Simulation summary

Formula & Space group & System & Functional & Remark & Result \\
\hline
(001) tetragonal K$_{2}$TlVSe$_{4}$ surface & I-42m, tetragonal & thickness t = 19.1 Å & AM05 & doubtful: it includes the strain energy of another functional's geometry & specific surface energy 0.19 J m⁻² \\
CrHfCN & Cm & neutral N vacancy, 32-atom cell, from the pure elements & r²SCAN+rVV10 & doubtful: it includes the strain energy of another functional's geometry & E$_{f}$ 3.04 eV \\
U2Ru2Sn & P4/mbm & Zn substituting for Sn, 1 in 6 & LDA+SOC & - & DOS within ~0.4 eV of E$_{F}$ 1.864 states/eV per atom \\
cubic PtGaSi & F-43m, cubic & neutral gallium vacancy (VGa), 48-atom host supercell & GGA-PBEsol & doubtful & DOS within ~0.4 eV of E$_{F}$ 0.406 states/eV per atom \\
orthorhombic NbRhNi$_{2}$ & Pmmn, orthorhombic & - & SevenNet-l3i5 (machine-learned potential) & without LO-TO splitting & ω$_{max}$(Γ) 239 cm⁻¹ \\
triclinic Co$_{4}$Al$_{5}$Si & P-1, triclinic & - & GGA-PBEsol & - & DOS within ~0.4 eV of E$_{F}$ 0.579 states/eV per atom \\
(010) monoclinic Hf$_{4}$NbC$_{2}$N$_{3}$ surface & Cm, monoclinic & thickness t = 4.5 Å & GGA-PBEsol & - & DOS within ~0.2 eV of E$_{F}$ 0.395 states/eV per atom \\
rhombohedral CaLa$_{2}$ZrO$_{6}$ & R-3, rhombohedral & - & r²SCAN+D3(BJ)-ATM & - & orientationally averaged effective hole mass (harmonic average) 1.925 m_0 \\
tetragonal Sc$_{2}$LiAl$_{2}$ & P4/mbm, tetragonal & - & PET-OMAD-S (machine-learned potential) & - & elastic stiffness coefficient c$_{44}$ 59.27 GPa; maximum zone-centre phonon frequency ω$_{max}$ of the modelled cell 433.4 cm⁻¹; Poisson's ratio from the Hill-averaged bulk and shear moduli 0.320; polycrystalline P-wave velocity 5.755 km s⁻¹; polycrystalline transverse sound velocity 2.961 km s⁻¹; elastic Debye temperature θ$_{D}$ 364.9 K \\
(100) tetragonal Fe$_{3}$Pt surface & I4/mmm, tetragonal & thickness t = 3.7 Å & r²SCAN & - & DOS within ~0.2 eV of E$_{F}$ 0.813 states/eV per atom; spin polarization near the Fermi level -55.96 %; maximum site-projected spin moment 3.347 μB \\
TiTa6W5 & Immm & neutral Ti-on-W antisite (site 1 of 3), 24-atom cell, from the pure elements & optB86b-vdW & doubtful: it includes the strain energy of another functional's geometry & E$_{f}$ 0.33 eV \\
(100) monoclinic MgAu$_{8}$Al$_{2}$ surface & C2/m, monoclinic & thickness t = 13.8 Å & r²SCAN & - & work function 4.58 eV \\